First-principles data

amorphous Ga-Zn-O with Ga:Zn = 1:2, Zn atom (bonded to 4 O; 3.23 Å from the defect) at an O vacancy (charge 0; the missing O was bonded to 1 Ga and 3 Zn; nearest metals Ga at 1.4 Å, Zn at 1.6 Å, Zn at 2.2 Å, Zn at 2.3 Å and Zn at 3.2 Å) by r2SCAN (remark: not checked against measurements; a learned potential made the glass; with the core hole its sign may differ) => initial-state Zn 1s core-level binding energy shift relative to the Zn average in the defect-free film -0.69 eV, Zn 1s binding energy shift without final-state effects, relative to the same atom in the absence of the defect -0.04 eV
amorphous Si$_3$N$_4$ surface with 4.3 F/nm² and 4.3 NH/nm², etch step (*N)3SiF + H(g) → (*N)2SiHF + *N• (H• breaking the Si-N back bond, from the Si side), site Si initially bonded to F (1.58 Å), N (1.73 Å), N (1.77 Å) and N (1.80 Å), breaking the 1.80 Å bond, 1.16 nm² cell by r²SCAN+rVV10 (remark: one patch of a glass that a learned potential made; one site of one small amorphous model; the surface is metastable, as it has a lower form) => Hirshfeld charge of the reacting Si in the TS 0.47 e, Hirshfeld charge of the reacting H in the TS -0.02 e
amorphous In-Ga-Zn oxide (In:Ga:Zn = 1:2:1), O atom (bonded to 1 In and 2 Ga; 2.72 Å from the defect) at an O vacancy holding one H (charge +1; as H on metal; the missing O was bonded to 2 In, 1 Ga and 1 Zn; nearest metals Zn at 2.0 Å, In at 2.2 Å, In at 2.3 Å, Ga at 2.5 Å and In at 3.3 Å) by LAK on r²SCAN geometries (remark: such values missed their lab check; a learned potential made the glass) => ¹⁷O quadrupole coupling constant (C_Q) 5.30 MHz
amorphous Ga-Zn-O with Ga:Zn = 5:1, Ga atom (bonded to 4 O; 3.56 Å from the defect) at interstitial H (charge -1; as a hydroxyl; nearest metals Ga at 2.4 Å, Ga at 2.6 Å, Ga at 2.7 Å, Zn at 3.0 Å and Ga at 3.2 Å) by LAK on r²SCAN geometries (remark: such values missed their lab check; a learned potential made the glass; metals trap two of the electrons; the sign means little, as η is near 1) => ⁷¹Ga C_Q -7.1 MHz
clean Si(001)-(2×1) surface, ε$_{xx}$ = ε$_{yy}$ = +1.5%, neutral Bi atom on Si's site, in-plane supercell area 2.44 nm² by rev-vdW-DF2//r²SCAN+rVV10 (remark: r2SCAN+rVV10 missed its lab check; the reference's carrier lies at the surface, so it depends on that one's depth) => segregation energy to the first (top) atomic layer from the 9th (negative = energetically favored) -2.01 eV, ΔE(9→2), negative when favorable -0.65 eV, E$_{seg}$(9→3), inter-row site, negative = favourable -0.49 eV, segregation energy from the ninth to the third atomic layer (under a dimer row), negative if favourable -0.18 eV, segregation energy from the ninth to the fourth atomic layer (between the dimer rows), negative if favourable -0.40 eV, energy change on moving the atom from the ninth to the fourth layer, beneath a dimer row -0.26 eV
SiH$_3$Cl(ads) → SiH$_2$Cl(ads) + H(ads) on Si-terminated NbSi$_2$(10$\bar{1}$2), CH$_3$-precovered at 7.8 nm⁻², slab cell with a surface area of 1.53 nm² by harmonic transition-state theory on optB88-vdW//rev-vdW-DF2 (remark: the same calculation in rev-vdW-DF2 missed its lab check on clean surfaces' barriers; the surface itself rearranges; the layer rearranges into a higher form than its reference, and a lower one may exist; may include a further rebuilding of the surface) => base-10 logarithm of the forward reaction rate constant in s⁻¹ at 200 °C 12.9, base-10 logarithm of the forward reaction rate constant in s⁻¹ at 300 °C 13.0, base-10 logarithm of the forward reaction rate constant in s⁻¹ at 400 °C 13.1, log10 of the reverse rate constant in s⁻¹ at 300 °C, per site at unit coverages 8.5
the product complex of the gas-phase abstraction GaF3 + GeH3 → GaF2 + GeH3F, doublet by r²SCAN-D4//ωB97X-D3(BJ) (remark: not checked against measurements) => relative enthalpy ΔH at 298 K (isolated reactants taken as zero) -84.0 kJ/mol
InAlP$_2$ (space group P-4m2) in which C replaces 6.25% of the In atoms (6.8×10²⁰ cm⁻³), ordered alloy, charge-neutral dopants repeated periodically, cell at the pristine-host r2SCAN lattice, dopant site symmetry m (Cs), spin-orbit omitted by LAK on r²SCAN geometries (remark: not checked against measurements; another form is close in energy, and other methods may prefer it; one dopant per cell can't show mixed charge states) => ratio of free-carrier concentration in the host bands to dopant concentration 0.00